Simulation summary

At the r2SCAN+rVV10 level, a 5-atom Mo cluster on TiN(111) capped by 1 ML O occupying the N sites of the following layer (non-reacted adsorption configuration) (remark: this method missed its lab check; the program warned about an electronic state; an idealized termination) shows an energy of the heaped or upright form less the flat-lying form of -0.70 eV.
According to rev-vdW-DF2, Ti_4 cluster on monolayer WS2 (non-reacted adsorption configuration) (remark: the same calculation in r2SCAN+rVV10 missed its lab check) has an energy of the heaped or upright form less the flat-lying form of -0.06 eV.
At the r2SCAN+rVV10 level, a 6-atom Cu cluster on bare InP(110) (unreacted with the surface) (remark: this method missed its lab check; may include a change of the surface itself; an atom lies within the surface; rests on an intact structure that is metastable against reacting with the surface; the flat form isn't level) shows an energy of the heaped or upright form less the flat-lying form of -0.03 eV.
According to r2SCAN+rVV10, a 6-atom Ir cluster on bare IrO2(110) (unreacted with the surface) (remark: this method missed its lab check; may include a change of the surface itself; the thin slab distorts) has an energy of the heaped or upright form less the flat-lying form of -0.14 eV.